With rev-vdW-DF2, we obtain for the (100) surface of MgAuZn2 (space group I-4m2) (6.1 Å film) (remark: doubtful) a density of states within about 0.2 eV of the Fermi level of 0.425 states/eV per atom.

With HSE, we obtain for HfTi2Te3 (space group P-62c) a formation energy of -0.75 eV/atom.

With HSE03, we obtain for BeOsSi (space group I4mm) a calculated band gap of 1.02 eV.

Calculations on the Vac_{Au} (q = 0) defect (next to 4 Al, 6 Au, 3 Mg and 1 Sc) in MgScAu4Al2 (space group R-3m) (32 atoms per supercell) with GGA-PBEsol yield a density of states within about 0.4 eV of the Fermi level of 0.404 states/eV per atom.

With HSE, we obtain for HfZr2N (space group R-3m) a density of states within about 0.2 eV of the Fermi level of 0.704 states/eV per atom and a mean Fermi velocity of 3.822 10⁵ m/s.

Calculations on the Vac_{Cl} (q = 0) defect in CsSbCl6 (space group R-3) (32 atoms per supercell) with GW (G0W0 from r²SCAN) (remark: doubtful) yield a calculated widest gap near the Fermi level of 2.490 eV.

Calculations on Fe5Co (space group P-3m1) with MACE-MPA-0 (machine-learned potential) yield a volume of 11.8 Å³/atom.

With GGA-PBEsol, we obtain for ZrRuCo4 (space group F-43m) a volume of 12.4 Å³/atom.

With HSE, we obtain for a CsUAgSe3(110) slab (space group Cmcm) (4.0 Å thick film) an electron affinity of 2.96 eV.

Calculations on a neutral Se vacancy (4-fold site) in Np2Se5 (space group P42/nmc) (28-atom cell) with LDA yield a density of states within about 0.4 eV of the Fermi level of 2.036 states/eV per atom, a spin polarisation near the Fermi level of 92.83 % and a largest spin moment on one atom of 3.385 μB.

Calculations on a (311) thin film of YbAl3 (around 8 angstroms thick, outermost aluminum swapped out for indium) with r²SCAN yield a density of states within about 0.2 eV of the Fermi level of 0.862 states/eV per atom.

Calculations on a Mg2YAu(110) slab (space group Cmcm) (12.1 Å thick film) with BEEF-vdW yield a work function of 3.91 eV.